Computed values

compound, system, functional, remark, "log10 D_defect (cm²/s) at 300 °C, ∥ [-110]"
molybdenum adatom on the mixed molybdenum–silicon-terminated (110) face of MoSi2 in the C11b structure, bulk-truncated surface, r²SCAN + transition-state theory with r²SCAN vibrations, this method missed its lab check on pure metals' adatoms; its lowest form is Mo on Si's site plus Si adatom; uses lower magnetic states in which it wasn't relaxed; this ideal face wouldn't be stable in equilibrium, -18.5